DFT results

Formula	Space group	measured	Method	Result
NiSeO3	Pnma	NiSeO3 (phase not stated): formation enthalpy -135.6 kcal/mol (298 K)	r2SCAN+rVV10	formation energy per atom -1.04 eV/atom
AlCu4Ni7	Pmmm	-	DFT-r2SCAN	V/N 10.9 A^3/atom
ThSr2Si4O12	P4/nbm	-	DFT-r2SCAN	magnetization M 0.00 μ_B/atom
Mg5Pb5Ag8Li2S20	I-4	-	DFT-r2SCAN	crystallographic density D_x 4.57 g/cm³; formation energy ΔE_cp relative to the most competing phases 100 meV per atom; E_coh per atom 3.34 eV/atom